formula  case  method  remark  apparent reaction barrier measured from the isolated neutral dangling bond and gaseous H<sub>2</sub>S [eV]  E<sub>FS</sub> relative to neutral DB + H<sub>2</sub>S(g) [eV]
O_3≡Si• defect near the interface of SiO<sub>2</sub> on the polar faces of 4H-SiC  4.6 Å into the amorphous SiO2 from interface 1, the Si face, (0001), of 4H-SiC against SiO2, total charge 0, reaction: Si• + H2S → Si-SH + H  LC-ωPBE  one path at one site in one model; an end point may not be fully relaxed; not checked against measurements  0.73  0.53